Calculated properties

Formula	Method	Remark	Log10 of the backward rate constant in s⁻¹ (300 °C, per site at unit coverages)
MoF5(a) + AlH3F(a) → MoHF5(a) + AlH2F(a) on a Mo(110) surface	harmonic transition-state theory on RPBE//rev-vdW-DF2	only an estimate, as no saddle converged; a reactant or product has no intact minimum	-1.9